DFT results

| formula | symmetry | system | theory | remark | result |
|---|---|---|---|---|---|
| ordered Si0.5Ge0.3Sn0.2 | R3m, No. 160 | - | SCAN+rVV10 | - | volume 23.3 Å³/atom |
| ordered Na0.5Li0.5BeBi | P-3m1, No. 164 | - | PET-OMAD-S (machine-learned potential) | - | energy of formation -0.05 eV/atom |
| ordered PbMgS0.5TeSe0.5 | Amm2, No. 38 | - | Hartree-Fock+SOC | doubtful: it relaxed to a cell whose proportions differ from the given one's by over 8% | volume 34.2 Å³/atom |
| InV2N | P6_3/mmc, No. 194 | constrained to the Ti2InN lattice | PBEsol+DMFT | - | largest lasting moment of a d shell in the paramagnet 0.439 μB; largest instantaneous moment of a d shell 1.916 μB; mass enhancement of the quasiparticles 1.486 |
| FeBiO3 | Pm, No. 6 | - | r2SCAN | not the ground state | energy of formation -1.44 eV/atom |
| Sn2ZrO6 | P-31m, No. 162 | - | LDA | - | mean electron mass 0.39 m_e |
| AlB2N3 | I-4m2 | - | PBEsol | - | volume 7.3 Å³/atom |
| ordered In0.5Al0.5As0.5Sb0.5 | Pmm2, No. 25 | under uniaxial strain of -1.2% in the [010] direction | r2SCAN | - | lattice constant a 4.319 Å; lattice constant b 4.287 Å; lattice constant c 12.30 Å; density 4.937 g/cm³; mean distance to the nearest neighbour 2.614 Å; shortest distance from As to its first shell of neighbours 2.512 Å |
| ZrGeSb | P4/nmm | - | r2SCAN | - | lowest optical phonon at the zone centre (negative if imaginary) 96.99 cm⁻¹ |
| RuSr2H6 | Fm-3m, No. 225 | +3% biaxial strain parallel to (001), zero out-of-plane strain | r2SCAN | - | energy relative to the unstrained cell 8.595 meV/atom; mean in-plane stress, positive in tension 3.554 GPa |
| Y6Cr2InN3 | C2/m | - | PBEsol+DMFT | not the ground state | largest lasting moment of a d shell in the paramagnet 4.608 μB; largest instantaneous moment of a d shell 4.659 μB |
| Sc5YN6 | P-3m1, No. 164 | - | PBEsol | - | energy of formation -2.00 eV/atom |
| VTa5 | Cmmm, No. 65 | +0.75% biaxial strain parallel to (010) | SevenNet-l3i5 (machine-learned potential) | - | volume 17.6 Å³/atom |
| Na2InBiI6 | R3 | - | r2SCAN | - | calculated band gap 1.81 eV |
| TlBa2SbO6 | I4/m, No. 87 | - | PBEsol | - | density 7.809 g/cm³; mean distance to the nearest neighbour 2.171 Å; lattice constant a 5.886 Å; lattice constant c 8.553 Å; mean distance from the Sb site to its 6 nearest neighbours 2.002 Å |
| RhPdYMg | F-43m, No. 216 | - | OFR2 | - | mean Fermi velocity 4.590 10⁵ m/s |